DFT results

rev-vdW-DF2 run on an adlayer of CH3CH(CH3)O on Al-terminated Al3Ti(110), 1.4 nm² cell (remark: not checked against measurements; the surface itself rearranges) finished: mean formation energy per adsorbate (5.7 per nm², against CH4(g), H2O(g) and H2(g)) = 1.06 eV
RPBE//rev-vdW-DF2 run on layer of Ir adatoms on the Ir(211) surface, 1.09 nm² of surface per periodic cell (remark: not checked against measurements; at best metastable in rev-vdW-DF2; lies above a mixture of thinner and denser layers in rev-vdW-DF2) finished: mean formation energy per adsorbate (17.4 per nm², against Ir(s)) = 0.30 eV
r2SCAN+rVV10//rev-vdW-DF2 run on CH(ads) on NiSi(111), mixed Ni–Si termination, 1.16 nm² of surface per periodic cell (remark: not checked against measurements; the surface itself rearranges) finished: mean formation energy per adsorbate (6.9 per nm², against CH4(g) and H2(g)) = 1.25 eV, mean formation energy per adsorbate (10.4 per nm², against CH4(g) and H2(g)) = 1.37 eV, mean formation energy per adsorbate (11.2 per nm², against CH4(g) and H2(g)) = 1.46 eV, mean formation energy per adsorbate (12.1 per nm², against CH4(g) and H2(g)) = 1.60 eV
optB88-vdW//rev-vdW-DF2 run on OH(ads) layer on hex-MoSi₂(101̄1) (Si-term.), 1.07 nm² of surface per periodic cell (remark: not checked against measurements; the surface itself rearranges; at best metastable in rev-vdW-DF2) finished: mean formation energy per adsorbate (16.9 per nm², against H2O(g) and H2(g)) = -1.01 eV
RPBE//rev-vdW-DF2 run on an adlayer of acac on Mo(110), 1.12 nm² cell, acac: acetylacetonate (remark: not checked against measurements; a forced packing, past saturation) finished: mean formation energy per adsorbate (4.5 per nm², against CH4(g), H2O(g) and H2(g)) = 6.76 eV
RPBE//rev-vdW-DF2 run on an adlayer of atomic C on Si-terminated TaSi2(10-12), 1.53 nm² cell (remark: not checked against measurements; the surface itself rearranges) finished: mean formation energy per adsorbate (0.7 per nm², against CH4(g) and H2(g)) = 2.26 eV, mean formation energy per adsorbate (2.0 per nm², against CH4(g) and H2(g)) = 2.20 eV, mean formation energy per adsorbate (3.9 per nm², against CH4(g) and H2(g)) = 2.21 eV, mean formation energy per adsorbate (5.9 per nm², against CH4(g) and H2(g)) = 2.30 eV, mean formation energy per adsorbate (10.5 per nm², against CH4(g) and H2(g)) = 2.48 eV
optB88-vdW//rev-vdW-DF2 run on an adlayer of atomic H on Ni-terminated δ-Ni2Si(100) (axes b < a < c), 1.05 nm² cell (remark: not checked against measurements) finished: mean formation energy per adsorbate (1.0 per nm², against H2(g)) = -0.22 eV, mean formation energy per adsorbate (3.8 per nm², against H2(g)) = -0.25 eV, mean formation energy per adsorbate (7.6 per nm², against H2(g)) = -0.20 eV, mean formation energy per adsorbate (11.5 per nm², against H2(g)) = -0.17 eV, mean formation energy per adsorbate (13.4 per nm², against H2(g)) = -0.13 eV
rev-vdW-DF2 run on layer of adsorbed OH on Si-terminated ZrSi₂(021) (lattice parameters c < a < b), 0.92 nm² of surface per periodic cell (remark: not checked against measurements; the surface itself rearranges; may be far too high, as forms that rebuild the surface were set aside) finished: mean formation energy per adsorbate (15.3 per nm², against H2O(g) and H2(g)) = -1.12 eV, mean formation energy per adsorbate (19.7 per nm², against H2O(g) and H2(g)) = -0.93 eV
optB88-vdW//rev-vdW-DF2 run on Al/Sc-terminated Al₃Sc(111) with an adlayer of H atoms, 1.16 nm² of surface per periodic cell (remark: not checked against measurements; the surface itself rearranges; at best metastable in rev-vdW-DF2) finished: mean formation energy per adsorbate (20.7 per nm², against H2(g)) = -0.08 eV
rev-vdW-DF2 run on CN adsorbed on Pt(111), 1.29 nm² of surface per periodic cell finished: mean formation energy per adsorbate (0.8 per nm², against CH4(g), NH3(g) and H2(g)) = 2.64 eV, mean formation energy per adsorbate (3.1 per nm², against CH4(g), NH3(g) and H2(g)) = 2.75 eV, mean formation energy per adsorbate (4.7 per nm², against CH4(g), NH3(g) and H2(g)) = 2.84 eV, mean formation energy per adsorbate (6.2 per nm², against CH4(g), NH3(g) and H2(g)) = 2.91 eV, mean formation energy per adsorbate (7.8 per nm², against CH4(g), NH3(g) and H2(g)) = 3.01 eV, mean formation energy per adsorbate (9.3 per nm², against CH4(g), NH3(g) and H2(g)) = 3.11 eV
optB88-vdW//rev-vdW-DF2 run on an adlayer of Me-amd on Al-terminated RuAl(100), 1.61 nm² cell, Me-amd: N,N'-dimethylacetamidinate (remark: not checked against measurements) finished: mean formation energy per adsorbate (0.6 per nm², against CH4(g), NH3(g) and H2(g)) = 1.89 eV, mean formation energy per adsorbate (1.2 per nm², against CH4(g), NH3(g) and H2(g)) = 1.84 eV, mean formation energy per adsorbate (1.9 per nm², against CH4(g), NH3(g) and H2(g)) = 1.84 eV, mean formation energy per adsorbate (2.5 per nm², against CH4(g), NH3(g) and H2(g)) = 1.81 eV, mean formation energy per adsorbate (3.1 per nm², against CH4(g), NH3(g) and H2(g)) = 1.92 eV, mean formation energy per adsorbate (3.7 per nm², against CH4(g), NH3(g) and H2(g)) = 2.18 eV
rev-vdW-DF2 run on adlayer of iPr-amd on Co/Si-terminated CoSi2(110), 1.62 nm² cell, iPr-amd: N,N'-diisopropylacetamidinate (remark: not checked against measurements) finished: mean formation energy per adsorbate (0.6 per nm², against CH4(g), NH3(g) and H2(g)) = 5.06 eV, mean formation energy per adsorbate (1.2 per nm², against CH4(g), NH3(g) and H2(g)) = 5.11 eV, mean formation energy per adsorbate (1.9 per nm², against CH4(g), NH3(g) and H2(g)) = 5.55 eV